- Ga4TaNb3O16 (C2): MACE-MPA-0 (machine-learned potential) transverse acoustic velocity vT in polycrystalline form 3.289 km/s, Debye temperature from elastic constants 492.7 K
- CoSi4 (P3_121), Ir-for-Co substitution, 1 in 6: N12 ΔE_sub -0.04 eV
- Mg4Sc5Al (P4/mmm), neutral Sc-on-Al antisite, 40-atom cell, from the pure elements: DFT-r2SCAN formation enthalpy 1.40 eV
- Te2O3F2 (P-1), sheet, 2 layers: HSE06+D3 energy of cleavage 0.38 J/m2
- Co2ZnSi (Fm-3m): TASK electronic DOS in a window of about ±0.4 eV centered on the Fermi energy 0.544 states/eV per atom
- Sc2RuZn2 (I4/mmm): DFT-r2SCAN volume 16.9 Å³ per atom
- In3Ga3AlAs7 (P1), neutral missing As atom (site 4 of 7), 28-atom cell, from the pure elements: MACE-MPA-0 (machine-learned potential) formation enthalpy 2.36 eV
- LiAgCuTaTe4 (P222): MS1 CBM effective mass 0.96 m_e
- La3CuO6 (P2/m), (110) face, 9.5 Å film: DFT-PBEsol electron affinity 4.47 eV
- CoPt3 (R-3m), (11-20) surface, 6.8 Å film: DFT-HSE06 electronic DOS in a window of about ±0.2 eV centered on the Fermi energy 0.469 states/eV per atom, degree of spin polarisation around EF -21.65 %, largest atomic spin magnetic moment 2.448 μ_B
- Sc2MnRh3 (Cmmm), (100) face, 4.4 Å film: DFT-r2SCAN electronic DOS in a window of about ±0.2 eV centered on the Fermi energy 0.492 states/eV per atom, degree of spin polarisation around EF -8.43 %, largest atomic spin magnetic moment 4.264 μ_B
- Hf2Ni4ZnIn, (10-10) film, about 7 Å thick: TM electronic DOS in a window of about ±0.2 eV centered on the Fermi energy 0.582 states/eV per atom
- Ag3CuIn (Pnma), (100) face, 7.0 Å film: DFT (LDA) electronic DOS in a window of about ±0.2 eV centered on the Fermi energy 0.318 states/eV per atom
- HfVCo4 (F-43m), neutral V vacancy, 24-atom cell: DFT-r2SCAN (remark: doubtful) total magnetization of the cell 27.46 μ_B
- Zr2S3OI4 (P1): DFT (LDA) (remark: doubtful) hole effective mass mh* harmonically averaged over directions 2.632 m_e
- GaAl3B2P6 (C2), As-for-P substitution (next to 2 Al and 2 B), 1 in 18: r2SCAN+D3(BJ) (remark: doubtful: the cell isn't fully relaxed) calculated width of the largest electronic gap close to EF 1.043 eV, calculated highest occupied to lowest unoccupied eigenvalue gap 1.043 eV